With r2SCAN, we obtain for orthorhombic Y₃MgAu₃In₂ (space group Amm2, no. 38) a real part of the dielectric constant at a wavelength of 633 nm of -4.7 and an imaginary relative permittivity (2nk) at 633 nm of 22.
Calculations on DyRh3B2 (space group P6/mmm) with r2SCAN yield a real part of the dielectric constant at a wavelength of 633 nm of -2.7 and an imaginary relative permittivity (2nk) at 633 nm of 16.
With r2SCAN, we obtain for tetragonal Ca₂La₂In₂N (space group I4₁/amd, no. 141) a real part of the dielectric constant at a wavelength of 633 nm of 3.0 and an imaginary relative permittivity (2nk) at 633 nm of 20.
With r2SCAN, we obtain for AgZn3 (space group P63/mmc) a real part of the dielectric constant at a wavelength of 633 nm of -1.3 and an imaginary relative permittivity (2nk) at 633 nm of 26.
Calculations on trigonal Ca₃Cd₂Ga (space group P3̄m1, no. 164) with r2SCAN yield a real part of the dielectric constant at a wavelength of 633 nm of -6.3 and an imaginary relative permittivity (2nk) at 633 nm of 10.
With r2SCAN, we obtain for monoclinic NiPt₂Ge₃ (space group C2/m, no. 12) a real part of the dielectric constant at a wavelength of 633 nm of -6.0 and an imaginary relative permittivity (2nk) at 633 nm of 15.
With r2SCAN, we obtain for orthorhombic Pt₂Sb (space group Cmc2₁, no. 36) a real part of the dielectric constant at a wavelength of 633 nm of -5.7 and an imaginary relative permittivity (2nk) at 633 nm of 35.
Calculations on rhombohedral PdPt₂Cu (space group R3̄m, no. 166) with r2SCAN yield a real part of the dielectric constant at a wavelength of 633 nm of -17 and an imaginary relative permittivity (2nk) at 633 nm of 20.
Calculations on tetragonal Y₂ZnIn (space group P4/mmm, no. 123) with r2SCAN yield a real part of the dielectric constant at a wavelength of 633 nm of -0.07 and an imaginary relative permittivity (2nk) at 633 nm of 24.
With r2SCAN, we obtain for tetragonal SrPt₄Ge₂ (space group P4₂/mnm, no. 136) a real part of the dielectric constant at a wavelength of 633 nm of -1.7 and an imaginary relative permittivity (2nk) at 633 nm of 24.
Calculations on monoclinic Zr₂SeS₂ (space group C2/c, no. 15) with r2SCAN yield a real part of the dielectric constant at a wavelength of 633 nm of -0.16 and an imaginary relative permittivity (2nk) at 633 nm of 6.4.
Calculations on tetragonal Ca₂Au₄ZnAl₃ (space group P4̄m2, no. 115) with r2SCAN yield a real part of the dielectric constant at a wavelength of 633 nm of -15 and an imaginary relative permittivity (2nk) at 633 nm of 14.
With r2SCAN, we obtain for tetragonal CaAg₄In₄ (space group I4/m, no. 87) a real part of the dielectric constant at a wavelength of 633 nm of -16 and an imaginary relative permittivity (2nk) at 633 nm of 29.
Calculations on tetragonal LaMg₄In₁₅ (space group P4/mmm, no. 123) with r2SCAN yield a real part of the dielectric constant at a wavelength of 633 nm of -36 and an imaginary relative permittivity (2nk) at 633 nm of 18.
With r2SCAN, we obtain for rhombohedral Sc₄Pd₂ZnIn (space group R3̄m, no. 166) a real part of the dielectric constant at a wavelength of 633 nm of 1.1 and an imaginary relative permittivity (2nk) at 633 nm of 7.7.
With r2SCAN, we obtain for tetragonal HfSe (space group I4₁md, no. 109) a real part of the dielectric constant at a wavelength of 633 nm of 5.6 and an imaginary relative permittivity (2nk) at 633 nm of 16.
Calculations on cubic ScMgPdCu (space group F4̄3m, no. 216) with r2SCAN yield a real part of the dielectric constant at a wavelength of 633 nm of -5.4 and an imaginary relative permittivity (2nk) at 633 nm of 3.8.
With r2SCAN, we obtain for tetragonal YCo₂SiP (space group I4mm, no. 107) a real part of the dielectric constant at a wavelength of 633 nm of 2.6 and an imaginary relative permittivity (2nk) at 633 nm of 11.
With r2SCAN, we obtain for hexagonal ScAuSn (space group P6₃mc, no. 186) a real part of the dielectric constant at a wavelength of 633 nm of 16 and an imaginary relative permittivity (2nk) at 633 nm of 24.
Calculations on NbV2Rh3 (space group P4/mmm) with r2SCAN yield a real part of the dielectric constant at a wavelength of 633 nm of -0.51 and an imaginary relative permittivity (2nk) at 633 nm of 40.
Calculations on tetragonal Ba₂Sc₂Bi₂P (space group I4/mmm, no. 139) with r2SCAN+rVV10 yield a real part of the dielectric constant at a wavelength of 633 nm of 10 and an imaginary relative permittivity (2nk) at 633 nm of 11.
Calculations on hexagonal Sc₆FeIn₂ (space group P6̄2m, no. 189) with r2SCAN yield a real part of the dielectric constant at a wavelength of 633 nm of 0.75 and an imaginary relative permittivity (2nk) at 633 nm of 13.
With r2SCAN, we obtain for monoclinic SrIr₂In₂ (space group P2₁/m, no. 11) a real part of the dielectric constant at a wavelength of 633 nm of -7.5 and an imaginary relative permittivity (2nk) at 633 nm of 20.
With r2SCAN, we obtain for monoclinic La₂In₂Ga (space group C2/m, no. 12) a real part of the dielectric constant at a wavelength of 633 nm of 2.7 and an imaginary relative permittivity (2nk) at 633 nm of 17.
With r2SCAN, we obtain for tetragonal YAu₂InGa (space group P4/nmm, no. 129) a real part of the dielectric constant at a wavelength of 633 nm of -3.3 and an imaginary relative permittivity (2nk) at 633 nm of 14.
Calculations on monoclinic Pd₅Cu₂Au₄ (space group C2/m, no. 12) with r2SCAN yield a real part of the dielectric constant at a wavelength of 633 nm of -9.3 and an imaginary relative permittivity (2nk) at 633 nm of 17.
Calculations on tetragonal BaCoRuAs₂ (space group I4̄m2, no. 119) with r2SCAN yield a real part of the dielectric constant at a wavelength of 633 nm of 1.9 and an imaginary relative permittivity (2nk) at 633 nm of 14.
With r2SCAN, we obtain for La2Ir4CuGe3 (space group P-4m2) a real part of the dielectric constant at a wavelength of 633 nm of 0.29 and an imaginary relative permittivity (2nk) at 633 nm of 21.
With r2SCAN, we obtain for tetragonal Sc₅Pd₂As (space group I4/mcm, no. 140) a real part of the dielectric constant at a wavelength of 633 nm of -4.1 and an imaginary relative permittivity (2nk) at 633 nm of 12.
With r2SCAN, we obtain for tetragonal BaPdCu₅P₂ (space group P4/mmm, no. 123) a real part of the dielectric constant at a wavelength of 633 nm of 1.5 and an imaginary relative permittivity (2nk) at 633 nm of 15.
Calculations on rhombohedral LaMgAg₄Al₂ (space group R3̄m, no. 166) with r2SCAN yield a real part of the dielectric constant at a wavelength of 633 nm of -6.2 and an imaginary relative permittivity (2nk) at 633 nm of 11.
Calculations on cubic Ba₂IrAgZn₆ (space group Fm3̄m, no. 225) with r2SCAN yield a real part of the dielectric constant at a wavelength of 633 nm of 6.7 and an imaginary relative permittivity (2nk) at 633 nm of 15.